We ran r2SCAN+D4 on ClH2P in #19 and found that its total magnetic moment per atom is 0.00 μ_B/atom.
When Al3Cs4F13 in #123 is calculated with LDA, the total magnetic moment per atom is 0.00 μ_B/atom.